Simulation summary

Ga2InSc3N6 (P3m1) was studied in r2SCAN, where its electron effective mass equals 0.51 m_e.

Within PBE, yttrium oxide (R-3c) is found to have a lowest optical phonon at the zone centre (negative if imaginary) of 143.5 cm⁻¹.

InSc2YN4 (P2/m) (+0.5% [001] uniaxial strain) was studied in PBE, where its electron effective mass equals 0.29 m_e.

WN (P63/mmc) (-4.5% biaxial strain in the (0001) plane) was studied in PBE, where its density of states within about 0.2 eV of the Fermi level equals 0.385 states/eV per atom, its energy relative to the unstrained cell equals 114.8 meV/atom and its mean in-plane stress, positive in tension equals -42.70 GPa.

Within LDA, TaBiSr2O6 (P4/mmm) is found to have a lattice constant a of 4.191 Å, a lattice constant c of 8.385 Å, a density of 7.453 g/cm³ and a mean distance to the nearest neighbour of 2.212 Å.

Within PBE+D3(BJ), ordered W0.5Mo0.5SSe (Pm) (under biaxial strain of -1% in the (001) plane) is found to have a longest distance from Mo to its first shell of neighbours of 2.524 Å and a strain normal to the (001) plane of 0.387 %.

Within r2SCAN, Hf3GeO8 (Pmmm) (on the lattice of Hf3WO8) is found to have a theoretical band gap of 1.44 eV.

Within PBE, lithium indium telluride (P3m1) is found to have a bulk modulus of 23 GPa.

ordered Si0.5Ge0.5 (Pmm2) was studied in Tersoff (force field), where its shear modulus (Hill average) equals 55.83 GPa, its Young's modulus (Hill average) equals 137.8 GPa, its Poisson's ratio (Hill average) equals 0.234, its Vickers hardness (empirical estimate) equals 8.431 GPa, its longitudinal speed of sound in a polycrystal equals 6.394 km/s and its transverse speed of sound in a polycrystal equals 3.769 km/s.

Within PBE, RbCs4I3Br2 (P4/mmm) is found to have a volume of 46.2 Å³/atom.

Within LDA, GaIn2P3 (P3m1) is found to have a hole mass (harmonic mean over directions) of 0.137 m_e.

Within r2SCAN+D3(BJ), TeI2 (P42/mnm) is found to have an electron effective mass of 0.56 m_e.